Calculated properties

| formula | symmetry | case | theory | remark | result |
|---|---|---|---|---|---|
| cyclo[CH2CH2CH2CHCH] adsorbed on Mo/N-terminated β-Mo2N(001) | - | - | r2SCAN+rVV10//rev-vdW-DF2 | the same calculation in rev-vdW-DF2 missed its lab check on binding energies | harmonic Gibbs free energy of adsorption at 10 Pa and 200 °C -0.56 eV; harmonic Gibbs free energy of adsorption at 10 Pa and 300 °C -0.27 eV; harmonic Gibbs free energy of adsorption at 10 Pa and 400 °C 0.01 eV |
| H_i in a-In-W-O (In:W = 14:1) | - | q = +1, hydroxyl site: O coordinated by In (2.23 Å), In (2.23 Å), In (2.42 Å), next O 2.77 Å away from H | r2SCAN | a learned potential made the glass; this method's wavenumbers just missed their lab check | harmonic vibrational frequency of the O-H stretch 3719 cm-1; interatomic distance of the O–H bond 0.969 Å; net Bader charge of H 0.59 e |
| reconstructed bare monoclinic HfO₂(001) | - | one impact of a neutral 25 eV Ar atom, normal incidence, aimed 0.1 Å from the highest Hf atom, on a line passing 1.72 Å from O at the top and 0.10 Å from Hf 0.9 Å below the top, slab at 0 K | r2SCAN molecular dynamics | not checked against measurements; one trajectory, not a mean | final kinetic energy of the scattered Ar atom 12.15 eV; kinetic energy of reflected argon normalised to its impact energy (E/E0) 48.6 %; angle of reflection θr of Ar relative to the normal 30 degrees; angle between the incident and final velocities of the scattered Ar 150 degrees |
| α-cristobalite SiO₂(101) with OSiMe3 and OH coverages of 2.4 and 2.4 nm⁻² | - | N atom (in a molecule with no bond to the surface; bonded to 2 C and Hf; one of 4 alike) of intact adsorbed Hf(NEt2)4, adsorbed at a surface density of 0.61 × 10¹⁴ per cm² | HSE06 ΔSCF on r2SCAN+rVV10 geometries | not checked against measurements; one of several forms of this termination | N 1s core-level shift (CLS) vs. N bonded to 2 C and Hf in gas-phase TDEAH -0.77 eV |
| the gas-phase ligand exchange Rh(hfac)(CO)2 + AlCl3 → RhCl(CO)2 + Al(hfac)Cl2 | - | hfac: hexafluoroacetylacetonate | PW6B95-D3(BJ)//ωB97X-D3(BJ) | not checked against measurements | ΔH of reaction at 298 K -27.8 kJ mol⁻¹ |
| 3C-SiC | F-43m | Mg on Si's site, 3C polytype, charge -1, spin 1/2, about C3v symmetry, nucleus: C with 3 Si at 1.82 to 1.83 Å and 1 Mg at 2.06 Å, 3.44 Å from the atom with the most spin, mean of 3 alike | HSE06 | - | ¹³C isotropic hyperfine parameter a_iso 4.99 MHz; axial component b of the carbon-13 hyperfine tensor (A∥ = a + 2b) 4.14 MHz; integrated spin magnetization in the atom's Voronoi volume 0.037 electrons; PAW-sphere s spin population of the atom 0.001 electrons; atomic p spin population ρp (PAW sphere) 0.022 electrons |
| transition state of the gas-phase protolysis Pt(MeCp)(CH3)3 + (CH3)2NNH2 → Pt(CH3N(CH3)NH)(MeCp)(CH3)2 + CH4 | - | reaction path with 2S+1 = 1 | ωB97X-D3(BJ) | - | H-C distance (forming bond) 1.42 Å; Mayer bond index for the forming H-C bond 0.49 |
| the reaction Al(CH3)3I* + Cu* → Al(CH3)2I* + Cu(CH3)* on Al/Cu-terminated η2-CuAl(001) (axes b < c < a) | - | - | harmonic transition-state theory on RPBE//rev-vdW-DF2 | the barrier may be too low, as DFT didn't follow the whole path | common logarithm of the rate constant of the forward reaction in s⁻¹ per site, at 200 °C and unit coverages 9.2; common logarithm of the rate constant of the forward reaction in s⁻¹ per site, at 300 °C and unit coverages 9.9; common logarithm of the rate constant of the forward reaction in s⁻¹ per site, at 400 °C and unit coverages 10.4; log10 of the reverse rate coefficient in s⁻¹ per surface site at 300 °C, for unit coverages of the reacting species 4.8 |
| Si₃H₈* + Br* → SiH₃SiH₂SiH₂* + HBr* on Si-terminated tetragonal MoSi₂(112) at a precoverage of 6.5 Br/nm² | - | lateral cell area: 1.24 nm² | RPBE//rev-vdW-DF2 | the surface itself rearranges; the layer rearranges into a higher form than its reference, and a lower one may exist; the layer has a lower arrangement that the search missed; the barrier may be too high, as the path starts above the reactants' lowest state | Ea of the reverse step, with the products adsorbed apart as the reference 1.95 eV |
| an O vacancy near the interface of amorphous Al2O3 on bixbyite In2O3(001) | - | 1.1 Å into the amorphous Al2O3 from interface 2, at a site bonded to 3 Al + 1 In | r2SCAN | one site in one model; shallow levels aren't counted; a nearby site is lower; a lower state of another sort isn't counted; a lower structure may be missing | energetically favoured charge state throughout the energy gap of In₂O₃ in the bixbyite structure 2 e |
| a bilayer of SnSSe (S-Sn-Se from the bottom) with its upper layer shifted 5/6 of the cell's long diagonal from AbC CaB stacking | - | sites lettered from the bottom, anions in capitals, AbC AbC is at 1/3 | r2SCAN+rVV10 | not checked against measurements | relative energy with respect to AbC AbC stacking 54.13 meV per unit cell; interlayer spacing d (between the facing atomic planes) 3.545 Å; potential step ΔV (upper minus lower vacuum) 596.3 mV |
| interstitial H in amorphous In-Ga-Zn-O with an In:Ga:Zn atomic ratio of 3:1:1 | - | 168-atom model no. 4, EF = E_CBM, chemical potential from ½H₂ | HSE06 | a learned potential made the glass; not checked against measurements; includes a lasting rearrangement of the glass | most-stable-site formation energy (charge -1, OH plus two adjacent trapped electrons) 0.43 eV |
| P on Si's site with added H near the interface of HfO2/SiO2 on Si(001) | - | 7.2 Å beneath the top (001) surface of Si in contact with SiO₂, interface 1 | HISS | one site in one model; the passivant doesn't stay bonded at the defect; not checked against measurements | reaction energy ΔE for passivation with a reservoir of H₂ molecules (Fermi level in the middle of the silicon band gap, negative when exothermic) 1.37 eV |
| a bilayer of GaSe-type Ga2SeTe (Te-Ga-Ga-Se from the bottom) on ZrSe2 in AbC BccB stacking | - | sites lettered from the bottom, anions in capitals, strained to a common lattice | HSE06-D3(BJ) on r2SCAN+rVV10 geometries | not checked against measurements | potential step ΔV (upper minus lower vacuum) -295.7 mV |
| the reaction Ir(C2H4)2(Cp)* → Ir(C2H4)(Cp)* + C2H4* on Ir(211) precovered with 1.6 (Cp) per nm² | - | 1.82 nm² cell | harmonic transition-state theory on optB88-vdW//rev-vdW-DF2 | the same calculation in rev-vdW-DF2 missed its lab check on clean surfaces' barriers; an adsorbate's ring lies on the surface, and has nearly left its metal; may be too fast, as any rise to the separated fragments isn't counted | log10 k_fwd (s⁻¹) at 200 °C 7.9; log10 k_fwd (s⁻¹) at 300 °C 8.9; log10 k_fwd (s⁻¹) at 400 °C 9.5 |
| W(110)-(2×1)-O (θ = 1/2, 3-fold hollow sites) | - | Al atom (in C2H6Al; bonded to 2 C, and to 2 O of the surface) of the adsorbed product of the step AlMe3 → AlMe2* + Me*, adsorbed at a surface density of 0.88 × 10¹⁴ per cm² | r2SCAN on r2SCAN+rVV10 geometries | the product may have lower forms | Bader charge on Al in the ground state 2.34 e; Bader charge of Al with the core hole (hole charge included) 2.52 e; adsorbate's uptake of Bader electrons in response to core ionisation (overstates the charge transfer) 0.37 |
| Mn in place of Co at the B20 CoSi(001) ∥ O-terminated α-quartz SiO₂(0001) coincidence interface | - | interfacial solute density of one atom per 1.54 nm², 8:7 surface cells in coincidence at 0°, SiO₂ side strained by 2.9% and 1.8% | RPBE | not checked against measurements; an idealized interface, with no sites tried inside the SiO2; the partner has distorted; the host has moments that may be an artifact; the interface was relaxed in a higher electronic state | impurity segregation energy at the most favourable site with respect to a substitutional lattice site in bulk CoSi (negative = exothermic) -0.93 eV |
| GeO₂/Ge(001) (model 2) | - | Ge atom (bonded to 3 Ge at 2.46 to 2.51 Å; 0.0 Å from the defect's centre; 2.0 Å into the Ge from the interface) at a Ge dangling bond (backed by three Ge) (charge -1; 2.0 Å into the Ge from the interface) in a stack | r2SCAN ΔSCF on HSE06 geometries | atoms' shifts narrowly missed their lab check; one small model of the interface | Ge 2p binding energy shift with respect to the average in the interior of defect-free germanium -1.13 eV |
| amorphous In-Ga oxide (In:Ga = 1:1) | - | In atom (bonded to 6 O; 3.40 Å from the defect) at interstitial H (charge -1; as H on metal; nearest metals Ga at 1.8 Å, In at 2.1 Å, In at 2.3 Å, In at 3.0 Å and Ga at 3.3 Å) | HSE06 on r2SCAN geometries | such values missed their lab check, which had only other elements; a learned potential made the glass; usually not the lowest form at this charge | C_Q(¹¹⁵In) 303 MHz |
| second transition state in the aqueous cleavage of the Sn-O bond of Sn(OH)3-OIn(OH)2(H2O) (a cluster model of an oxide of In, Ga, Zn or Sn, such as IGZO or ITO) by oxalic acid | - | 3 further explicit waters, etchant at 1 mol/L, a path on which the metal first binds the new group; at this point: Sn-O breaks and H transfer | ωB97M-V/SMD//B3LYP-D4 | - | Wiberg bond index (WBI) for the Sn-O bond to the departing group 0.06; intrinsic atomic orbital partial charge on the central tin atom 1.96 e; leaving O atom charge (IAO) -0.87 e |
| beta-Ga2O3 | C2/m | Li on Ga's site next to Zr on Ga's site, charge +1, spin 1, on the Ga site with 4 O at a mean 1.84 Å and the Ga site with 6 O at a mean 2.00 Å, about C1 symmetry, nucleus: O with 3 Ga at 1.86 to 2.00 Å, 4.95 Å from the atom with the most spin | PBEsol on HSE06 geometries | - | isotropic ¹⁷O hyperfine constant A_iso -11.2 MHz; axial component of the ¹⁷O hyperfine tensor, (A∥ − A_iso)/2 -14.6 MHz; oxygen-17 quadrupole coupling constant (QCC) 2.77 MHz; integrated spin magnetization in the atom's Voronoi volume 0.181 electrons |
| hafnon (hafnium(IV) silicate) | - | boron-titanium pair (BSi–TiHf), most stable configuration of each charge state | r2SCAN | not checked against measurements | V_rel (q = -1, EF = VBM) -11.2 Å3; relaxation volume at charge -1, Fermi level at the bottom of the conduction band -15.2 Å3; biaxial strain coefficient of the formation energy ((001) plane, tensile strain positive) in charge state -1, Fermi energy at the valence-band maximum 220 meV/%; strain derivative of the defect formation energy for uniaxial stress along [100] (tensile strain positive), charge state -1, EF at the VBM, minimum over defect orientations 99 meV/%; formation energy change per unit tensile strain under [100] uniaxial stress, highest value over orientations, q = -1, EF at the valence band maximum 110 meV/% |
| rutile (titanium(IV) oxide) | - | technetium on the titanium site (TcTi), spin magnetic moments of 2 and 3 μB in charge states -1 and -2, respectively | HISS | a lower electronic state was found; depends on the cell's size; the host also self-traps holes; such values missed their lab check | 0 K emission peak width (FWHM) for capture of a VBM hole by the -2 charge state 0.64 eV |
| reaction Co(EtCp)2* → Co(cyclo[C(CHCH3)CHCHCHCH])(EtCp)* + H* on Si-terminated CoSi2(111) precovered with 6.1 Co per nm² | - | lateral cell area: 1.49 nm² | harmonic transition-state theory on rev-vdW-DF2 | this method missed its lab check on clean surfaces' barriers; may be too fast, as any rise to the separated fragments isn't counted | log10 k_fwd (s⁻¹) at 200 °C 9.5; log10 k_fwd (s⁻¹) at 300 °C 10.1; log10 k_fwd (s⁻¹) at 400 °C 10.5; log10 of the reaction probability per incident gas molecule at 300 °C 0.0 |